Formula & Space group & Theory & Electronic DOS in a window of about ±0.2 eV centered on the Fermi energy [states/eV per atom] & Mean carrier speed at the Fermi energy [10⁵ m/s] \\
\hline
PbSiCSn & R3m, rhombohedral & rVV10 & 0.399 & 7.620 \\
CoCuSn2 & P-3m1 & r²SCAN & 0.583 & 5.914 \\